Simulation summary

the (10-1) CaCuCrS3 surface [P2_1/m, monoclinic] (outermost layer Ca, subsurface S, from the bulk band edges) was studied in r²SCAN, where its E_vac − E_VBM equals 2.68 eV.
Within r2SCAN+U, the (10-2) surface of NaFeMo2O8 [C2/c] (ending in O over O, from the bulk band edges) is found to have an E_vac − E_VBM of 8.01 eV.